Calculated properties

PbLu$_2$F$_8$ in C2/m was studied in r2SCAN shifted to the HSE06 gap + spin-orbit coupling, where its refractive index at long wavelengths equals 1.69, its electronic permittivity equals 2.85, its refractive index at 589 nm equals 1.70, its birefringence at long wavelengths equals 0.022, its birefringence at 589 nm equals 0.023 and its Abbe number equals 58.
CaCoF$_5$ in P2$_1$/c was studied in r2SCAN+U shifted to the HSE06 gap, where its refractive index at long wavelengths equals 1.52, its electronic permittivity equals 2.30, its refractive index at 589 nm equals 1.54, its birefringence at long wavelengths equals 0.049, its birefringence at 589 nm equals 0.056 and its Abbe number equals 31.
Rb$_3$Am(PO$_4$)$_2$ in P$\bar{3}$m1 was studied in r2SCAN shifted to the HSE06 gap, where its refractive index at long wavelengths equals 1.60, its electronic permittivity equals 2.57, its refractive index at 589 nm equals 1.62, its birefringence at long wavelengths equals 0.006, its birefringence at 589 nm equals 0.007 and its Abbe number equals 67.
C$_6$H$_4$N$_2$O$_{10}$Zn in C2/c was studied in r2SCAN+rVV10 shifted to the HSE06 gap, where its refractive index at long wavelengths equals 1.91, its electronic permittivity equals 3.65, its refractive index at 589 nm equals 2.03, its birefringence at long wavelengths equals 0.517, its birefringence at 589 nm equals 0.611 and its Abbe number equals 8.4.
Ba$_3$SrU$_2$O$_9$ in C2 was studied in r2SCAN+U shifted to the HSE06 gap, where its refractive index at long wavelengths equals 1.97, its electronic permittivity equals 3.89, its refractive index at 589 nm equals 2.01, its birefringence at long wavelengths equals 0.020, its birefringence at 589 nm equals 0.020 and its Abbe number equals 35.
Cs$_2$Tl$_3$F$_5$ in C2/m was studied in r2SCAN shifted to the HSE06 gap, where its refractive index at long wavelengths equals 1.83, its electronic permittivity equals 3.35, its refractive index at 589 nm equals 1.89, its birefringence at long wavelengths equals 0.040, its birefringence at 589 nm equals 0.068 and its Abbe number equals 18.
InSiS$_3$ in P$\bar{3}$1m was studied in r2SCAN+rVV10 shifted to the HSE06 gap, where its refractive index at long wavelengths equals 2.54, its electronic permittivity equals 6.46, its refractive index at 589 nm equals 2.72, its birefringence at long wavelengths equals 0.193, its birefringence at 589 nm equals 0.245 and its onset of direct absorption at 1 per μm equals 2.93 eV.
Within r2SCAN+U shifted to the HSE06 gap, Fr$_4$Mn$_3$F$_{10}$ in I4/mmm is found to have a refractive index at long wavelengths of 1.62, an electronic permittivity of 2.61, a refractive index at 589 nm of 1.63, a birefringence at long wavelengths of 0.000, a birefringence at 589 nm of 0.000 and a Abbe number of 70.
Within r2SCAN+rVV10 shifted to the HSE06 gap, NaOsH$_2$Cl$_8$ in C2/m is found to have a refractive index at long wavelengths of 1.99, an electronic permittivity of 3.97, a refractive index at 589 nm of 2.26, a birefringence at long wavelengths of 0.066, a birefringence at 589 nm of 0.297 and an onset of direct absorption at 1 per μm of 2.32 eV.
Within r2SCAN+rVV10 shifted to the HSE06 gap, Ba$_2$GeS$_4$ in Pnma is found to have a refractive index at long wavelengths of 2.24, an electronic permittivity of 5.04, a refractive index at 589 nm of 2.34, a birefringence at long wavelengths of 0.066, a birefringence at 589 nm of 0.073 and a Abbe number of 18.
RbNaSO4 in P21/m was studied in r2SCAN shifted to the HSE06 gap, where its refractive index at long wavelengths equals 1.54, its electronic permittivity equals 2.36, its refractive index at 589 nm equals 1.55, its birefringence at long wavelengths equals 0.006, its birefringence at 589 nm equals 0.006 and its Abbe number equals 84.
Within r2SCAN+rVV10 shifted to the HSE06 gap, C$_4$H$_7$ONICl in P$\bar{1}$ is found to have a refractive index at long wavelengths of 1.79, an electronic permittivity of 3.21, a refractive index at 589 nm of 1.83, a birefringence at long wavelengths of 0.473, a birefringence at 589 nm of 0.535 and a Abbe number of 25.
Cu$_2$MgO$_4$ in I4$_1$/a was studied in r2SCAN shifted to the HSE06 gap, where its refractive index at long wavelengths equals 2.76, its electronic permittivity equals 7.60, its refractive index at 589 nm equals 3.21, its birefringence at long wavelengths equals 0.525, its birefringence at 589 nm equals 0.663 and its onset of direct absorption at 1 per μm equals 2.31 eV.
Measurements on MgGa2O4 (spinel, Fd-3m) find a refractive index of 2 (single crystal, at 300 nm, ellipsometry). MgGa2O4 in Cm was studied in r2SCAN shifted to the HSE06 gap, where its refractive index at long wavelengths equals 1.82, its electronic permittivity equals 3.30, its refractive index at 589 nm equals 1.84, its birefringence at long wavelengths equals 0.013, its birefringence at 589 nm equals 0.013 and its Abbe number equals 46.
Within r2SCAN shifted to the HSE06 gap, Li2CaNpSe4 in P2/m is found to have a refractive index at long wavelengths of 2.46, an electronic permittivity of 6.04, a refractive index at 589 nm of 2.75, a birefringence at long wavelengths of 0.172, a birefringence at 589 nm of 0.220 and an onset of direct absorption at 1 per μm of 2.23 eV.
Within r2SCAN+U shifted to the HSE06 gap, NiVF$_6$ in P$\bar{1}$ is found to have a refractive index at long wavelengths of 1.64, an electronic permittivity of 2.70, a refractive index at 589 nm of 1.67, a birefringence at long wavelengths of 0.029, a birefringence at 589 nm of 0.031 and a Abbe number of 31.